Computed values

With HSE06 hybrid DFT, we obtain for ordered In0.5Al0.25Ga0.25S [C2] a calculated band gap of 0.9 eV.
With HSE06 hybrid DFT, we obtain for Ba2SeS2 [C2/m] a calculated band gap of 2.4 eV.